We ran B3PW91 on orthorhombic BiSbTe (No. 62) and found that its calculated lowest direct band-gap energy E_dir is 0.822 eV.

When C3H3BrN2O3 (P21/m) (at 2 GPa) is calculated with HSE06+D3, the calculated lowest direct band-gap energy E_dir is 4.066 eV.